Calculated properties

GeS2Se4Sn2 [P3m1], keeping the NbSn2S2Se4 lattice / rVV10 / lowest Γ-point phonon frequency excluding acoustic modes (imaginary reported as negative) 20.27 cm⁻¹
CaCoH6Na [F-43m] / PET-OMat-S+D3(BJ) (machine-learned potential) / lowest Γ-point phonon frequency excluding acoustic modes (imaginary reported as negative) 182.8 cm⁻¹
PdNiSi4 [R-3m] / PET-OMAD-S (machine-learned potential) / lowest Γ-point phonon frequency excluding acoustic modes (imaginary reported as negative) 62.90 cm⁻¹
AlMnTe [F-43m] / hybrid DFT (HSE06) (remark: not the ground state) / lowest Γ-point phonon frequency excluding acoustic modes (imaginary reported as negative) -108.8 cm⁻¹